{"formula": "ordered MgTe0.25S0.75", "sg": "Amm2", "xc": "DFT-r2SCAN", "remark": "doubtful: the cell and its end members may not have kept one structure", "formation energy referenced to the P42/mnm phases of MgTe and MgS [meV per atom]": 40.02}